LDA gives a stack of MoSe2, WSe2 and WSe2 (bottom to top) in AbA CaC BcB stacking (atomic planes listed from the bottom, A/B/C for anions, layers strained to share one in-plane unit cell) (remark: not checked against measurements) a valence band maximum relative to the vacuum above of -5.054 eV and a conduction band minimum relative to the vacuum above of -4.007 eV.
optB86b-vdW predicts that a 5-layer stack of BN in Ab Bc Ca Ac Ba stacking (atomic planes listed from the bottom, A/B/C for anions and a/b/c for cations) (remark: not checked against measurements) has a valence band maximum relative to the vacuum above of -5.862 eV and a conduction band minimum relative to the vacuum above of -1.903 eV.
HSE06 on r²SCAN+rVV10 geometries predicts that monolayer α-In2Se3 (with -2% biaxial strain applied, after relaxing an initially polar structure, 4-fold metal sites below 6-fold metal sites) (remark: not checked against measurements; another form is lower than the polar one) has a valence band maximum relative to the vacuum above (at 0.22 of the way from Γ to M) of -6.820 eV and a conduction band minimum relative to the vacuum above (at Γ) of -5.213 eV.
rev-vdW-DF2 with spin-orbit coupling gives a 5-layer stack of InSe in AbbA BccB AbbA BccB AbbA stacking (atomic planes listed from the bottom, A/B/C for anions and a/b/c for cations) (remark: not checked against measurements) a valence band maximum relative to the vacuum above (at 0.12 of the way from Γ to K) of -5.557 eV, a share of the valence band maximum on layer 1 from the bottom of 12 %, a share of the valence band maximum on layer 2 from the bottom of 23 %, a share of the valence band maximum on layer 3 from the bottom of 30 %, a share of the valence band maximum on layer 4 from the bottom of 23 % and a share of the valence band maximum on layer 5 from the bottom of 12 %.
LDA gives an antiparallel-stacked HfSe2 bilayer in the AbC AcB configuration (with +4% biaxial strain applied, stacking notation starts at the bottom, capitals mark anions) (remark: not checked against measurements) a valence band maximum relative to the vacuum above of -5.866 eV and a conduction band minimum relative to the vacuum above of -5.176 eV.
rev-vdW-DF2 predicts that a bilayer of MoSSe (S-Mo-Se from the bottom) in AbA BaB stacking (atomic planes listed from the bottom, A/B/C for anions and a/b/c for cations) (remark: not checked against measurements) has a valence band maximum relative to the vacuum above of -4.738 eV and a conduction band minimum relative to the vacuum above of -3.847 eV.
optB86b-vdW predicts that an AbA-BcB-stacked parallel H-MoTe2 bilayer (with +1% biaxial strain applied, stacking notation starts at the bottom, capitals mark anions) (remark: not checked against measurements) has a valence band maximum relative to the vacuum above of -4.983 eV and a conduction band minimum relative to the vacuum above of -4.072 eV.
rev-vdW-DF2 with spin-orbit coupling predicts that the BN/In2Te3 heterobilayer with polar α-In2Se3-type In2Te3 (√3×√3 on 1×1 cells, rotated by 30°, the polar layer strained to fit, the polar layer's dipole towards BN, which lies on its fourfold side) (remark: not checked against measurements) has a valence band maximum relative to the vacuum above (at Γ in the supercell's folded zone) of -4.466 eV, a share of the valence band maximum on layer 1 from the bottom of 100 %, a share of the valence band maximum on layer 2 from the bottom of 0.00 %, a conduction band minimum relative to the vacuum above (at Γ in the supercell's folded zone) of -3.956 eV, a share of the conduction band minimum on layer 1 from the bottom of 99 % and a share of the conduction band minimum on layer 2 from the bottom of 1 %.
HSE06 on r²SCAN+rVV10 geometries predicts that an AbbA CaB-stacked parallel PtSe2-on-GaSe heterobilayer (atomic planes listed from the bottom, A/B/C for anions, layers strained to share one in-plane unit cell) (remark: not checked against measurements) has a valence band maximum relative to the vacuum above (at 0.21 of the way from Γ to K) of -5.918 eV, a share of the valence band maximum on layer 1 from the bottom of 46 %, a share of the valence band maximum on layer 2 from the bottom of 54 %, a conduction band minimum relative to the vacuum above (at 0.48 of the way from Γ to M) of -4.178 eV, a share of the conduction band minimum on layer 1 from the bottom of 4 % and a share of the conduction band minimum on layer 2 from the bottom of 96 %.
HSE06 on r²SCAN+rVV10 geometries gives a parallel bilayer of GaS on H-MoTe2 in AbA BccB stacking (atomic planes listed from the bottom, A/B/C for anions, layers strained to share one in-plane unit cell) (remark: not checked against measurements) a valence band maximum relative to the vacuum above (at K) of -5.228 eV, a share of the valence band maximum on layer 1 from the bottom of 100 %, a share of the valence band maximum on layer 2 from the bottom of 0.00 %, a conduction band minimum relative to the vacuum above (at K) of -3.763 eV, a share of the conduction band minimum on layer 1 from the bottom of 100 % and a share of the conduction band minimum on layer 2 from the bottom of 0.00 %.
optB86b-vdW gives an antiparallel-stacked SnSe2 bilayer in the AbC AcB configuration (atomic planes listed from the bottom, A/B/C for anions and a/b/c for cations) (remark: not checked against measurements) a valence band maximum relative to the vacuum above of -6.027 eV and a conduction band minimum relative to the vacuum above of -5.477 eV.
LDA gives AbA/BaB/AcA/CaC-stacked 4-layer WSe2 (atomic planes listed from the bottom, A/B/C for anions and a/b/c for cations) (remark: not checked against measurements) a valence band maximum relative to the vacuum above of -5.111 eV and a conduction band minimum relative to the vacuum above of -4.123 eV.
r²SCAN+rVV10 gives a bilayer of WSSe (Se-W-S from the bottom) on WSe2 in AbA BcB stacking (sites lettered from the bottom, anions in capitals, strained to a common lattice) (remark: not checked against measurements) a valence band maximum relative to the vacuum above (at Γ) of -5.841 eV, a share of the valence band maximum on layer 1 from the bottom of 18 %, a share of the valence band maximum on layer 2 from the bottom of 82 %, a conduction band minimum relative to the vacuum above (at 0.55 of the way from Γ to K) of -4.357 eV, a share of the conduction band minimum on layer 1 from the bottom of 73 % and a share of the conduction band minimum on layer 2 from the bottom of 27 %.
LDA predicts that a 3-layer stack of MoSi2N4 in AbBcBbA CaAbAaC AcCbCcA stacking (atomic planes listed from the bottom, A/B/C for anions and a/b/c for cations) (remark: not checked against measurements) has a valence band maximum relative to the vacuum above of -5.492 eV and a conduction band minimum relative to the vacuum above of -3.949 eV.
HSE06 on r²SCAN+rVV10 geometries gives a 3-layer stack of WSi2N4 in AbBcBbA BcCaCcB CaAbAaC stacking (sites lettered from the bottom, anions in capitals) (remark: not checked against measurements) a valence band maximum relative to the vacuum above (at Γ) of -5.291 eV, a share of the valence band maximum on layer 1 from the bottom of 90 %, a share of the valence band maximum on layer 2 from the bottom of 9 %, a share of the valence band maximum on layer 3 from the bottom of 0.00 %, a conduction band minimum relative to the vacuum above (at K) of -2.825 eV and a share of the conduction band minimum on layer 1 from the bottom of 0.00 %.
rev-vdW-DF2 predicts that the PtS2/Ga2S3 heterobilayer with polar α-In2Se3-type Ga2S3 (1×1/1×1 interface, polar sheet strained to commensurability, its P toward PtS2, contact on its CN = 4 side) (remark: not checked against measurements) has a valence band maximum relative to the vacuum above of -5.618 eV and a conduction band minimum relative to the vacuum above of -4.784 eV.